First-principles data

According to r2SCAN+rVV10, monoclinic NaSn2Se3 (#12) has a shear modulus of 22 GPa and a Young's modulus of elasticity of 57 GPa.
At the r2SCAN+rVV10 level, a (101)-oriented monoclinic Hg2I3Br surface (#8) shows an E_surf of 0.23 J m-2.
According to RPBE, a (001)-oriented monoclinic Er2Ni5B4 surface (#12) has an E_ads(H) from RPBE of -0.66 eV.
At the DFT-r2SCAN level, orthorhombic ThRh5As2 (#71) shows a mass density of 11.25 g/cm^3, a signed distance to the hull of all other phases (positive above) of 13 meV atom⁻¹, a cohesive energy of 5.61 eV per atom and a total DOS at the Fermi energy of 0.37 per eV per atom.
According to r2SCAN+rVV10, a (111)-oriented tetragonal LaAgSb2 surface (#129) has an electron work function of 3.91 eV.
According to RPBE, monoclinic CuSn2Sb3 (#9) (remark: relaxed again to a volume 9% larger than its try's) has a CO adsorption energy (RPBE) of -0.59 eV and an E_ads(CO) − E_ads(COOH) (RPBE) of -0.36 eV.
At the QSGW with the vertex level, trigonal Li2SrSe2 (#164) shows a quasiparticle band gap from QSGW including vertex corrections of 5.01 eV and a lowest direct QP bandgap (QSGW incl. vertex correction) of 5.28 eV.
At the HSE06 with spin-orbit coupling where it matters, over all directions level, monoclinic LaYO2(O2) (#8) shows an effective mass of electrons of 1.04 m₀.